optB88-vdW predicts that La10Sn4O3 [I4/mmm] has a DOS within ~0.4 eV of EF of 0.895 states/eV per atom.
hybrid DFT (HSE06) predicts that the (110) surface of Ta4MoCr [P4/mmm] (11.2 Å film) has a DOS within ~0.2 eV of EF of 0.585 states/eV per atom.
DFT (PBEsol) predicts that the (100) surface of Y2Cu2Ga [Immm] (8.2 Å film) has a DOS within ~0.2 eV of EF of 0.919 states/eV per atom.
hybrid DFT (HSE06) gives the (110) surface of half-Heusler TaCoSn (8.3 Å film) a calculated band gap Eg of 0.37 eV.
TM predicts that the (100) surface of CaHfIr [P4/nmm] (11.2 Å film) has a DOS within ~0.2 eV of EF of 1.020 states/eV per atom.
hybrid DFT (HSE06) gives Rb2NaRhBr6 [P-3m1] a heat of formation of -1.43 eV/atom.
PBEsol+SOC gives the (11-20) surface of Li3NdBi2 [P-3m1] (4.7 Å film) a surface energy γ of 0.62 J/m2.
DFT (LDA) gives the (100) surface of AuSnSb2 [Cmmm] (5.9 Å film) a calculated band gap Eg of 0.00 eV.
r2SCAN+rVV10 gives a neutral arsenic-on-antimony antisite defect in Zr3Ni4Sb2As2 [Fmm2] (33-atom cell, from the pure elements) a ΔEf of -0.31 eV.
hybrid DFT (HSE06) predicts that Bi substituting for Mg in MgO2 [Pa-3] (1 in 16) has an a of 4.897 Å, a ⟨d⟩ from the doped site to its 6 NNs of 2.337 Å and a relative change in volume per atom of 3.978 %.
DFT (PBEsol) gives the (010) surface of M-type TbTaO4 (10.9 Å film) a work function Φ of 5.24 eV.
HISS gives the (110) surface of NiSn6Bi [C2/m] (17.1 Å film) a work function Φ of 4.33 eV.